Simulation summary

At the DFT (PBEsol) level, Sr2GaSbO6 in I4/m shows an average electronic part of the relative permittivity of 4.506, a static refractive index n(0) averaged over directions of 2.123 and an extraordinary minus ordinary refractive index of 0.009.
According to r2SCAN+D3(BJ), Fr2AsOCl5 in #107 has an average electronic part of the relative permittivity of 2.883 and a static refractive index n(0) averaged over directions of 1.698.
According to r2SCAN+D3(BJ)-ATM, NaAl2BiO6 in #146 (remark: doubtful) has an average electronic part of the relative permittivity of 4.463 and a static refractive index n(0) averaged over directions of 2.113.
At the HLE16 level, CsRbNaAlH6 in F-43m (-1% biaxial strain in the (001) plane) shows an average electronic part of the relative permittivity of 2.913, a static refractive index n(0) averaged over directions of 1.707 and an extraordinary minus ordinary refractive index of 0.004.
According to DFT (PBEsol), RbCs2As in Fm-3m (remark: doubtful) has an average electronic part of the relative permittivity of 7.803 and a static refractive index n(0) averaged over directions of 2.793.
At the r2SCAN meta-GGA level, NaLuPoTe in #156 (superlattice with a 3 + 3 repeat) shows an average electronic part of the relative permittivity of 7.143 and a static refractive index n(0) averaged over directions of 2.673.
According to DFT (PBEsol), K3NaCu2As2 in #6 (remark: doubtful) has an average electronic part of the relative permittivity of 7.697 and a static refractive index n(0) averaged over directions of 2.774.
According to DFT-LDA, FrRbNa2OBr2 in #107 has an average electronic part of the relative permittivity of 3.418 and a static refractive index n(0) averaged over directions of 1.849.
At the DFT (PBEsol) level, MgHgZn2S4 in #160 (remark: doubtful) shows an average electronic part of the relative permittivity of 6.448 and a static refractive index n(0) averaged over directions of 2.539.
At the r2SCAN+D3(BJ)-ATM level, Mg2CdZnS4 in #8 shows an average electronic part of the relative permittivity of 4.520 and a static refractive index n(0) averaged over directions of 2.126.
According to PBEsol+D3(BJ), Rb2BiSbO4 in #5 has an average electronic part of the relative permittivity of 3.847 and a static refractive index n(0) averaged over directions of 1.961.
According to DFT (PBEsol), Ti2Rh2SbAs in #115 (remark: doubtful) has an average electronic part of the relative permittivity of 18.98 and a static refractive index n(0) averaged over directions of 4.356.
At the r2SCAN+D4 level, CsGaSe2 in C2/c shows an average electronic part of the relative permittivity of 4.088 and a static refractive index n(0) averaged over directions of 2.022.
At the DFT (PBEsol) level, SrCaW2O8 in #82 shows an average electronic part of the relative permittivity of 3.769, a static refractive index n(0) averaged over directions of 1.941 and an extraordinary minus ordinary refractive index of 0.018.
According to DFT (PBEsol), CsHgBrICl in #11 has an average electronic part of the relative permittivity of 3.536 and a static refractive index n(0) averaged over directions of 1.880.
According to DFT (PBEsol), GaAsO4 in C2221 has an average electronic part of the relative permittivity of 2.940 and a static refractive index n(0) averaged over directions of 1.715.
At the r2SCAN+D4 level, MgK2ZnH2F4 in #139 shows an average electronic part of the relative permittivity of 2.409, a static refractive index n(0) averaged over directions of 1.552 and an extraordinary minus ordinary refractive index of 0.056.
According to r2SCAN meta-GGA, Ba3Ca3SeS5 in #8 has an average electronic part of the relative permittivity of 4.649 and a static refractive index n(0) averaged over directions of 2.156.
According to DFT (PBEsol), CaAl4As4Se in #160 (remark: doubtful) has an average electronic part of the relative permittivity of 8.747 and a static refractive index n(0) averaged over directions of 2.958.
At the DFT (PBEsol) level, Bi4TeSO12 in #21 shows an average electronic part of the relative permittivity of 5.785 and a static refractive index n(0) averaged over directions of 2.405.
According to N12, NaAg2InCl6 in R3 has an average electronic part of the relative permittivity of 3.409 and a static refractive index n(0) averaged over directions of 1.847.
Experimentally, KTaO3 (Pm-3m) has an electronic permittivity of 4.592 and a refractive index of 2.216 (single crystal). At the DFT-LDA level, cubic KTaO3 shows an average electronic part of the relative permittivity of 5.471, a static refractive index n(0) averaged over directions of 2.339 and an extraordinary minus ordinary refractive index of 0.000.
According to r2SCAN meta-GGA, Cs2KLa3TeSe5 in #8 has an average electronic part of the relative permittivity of 4.892 and a static refractive index n(0) averaged over directions of 2.212.
According to AK13, NaHSe in #38 has an average electronic part of the relative permittivity of 2.713 and a static refractive index n(0) averaged over directions of 1.647.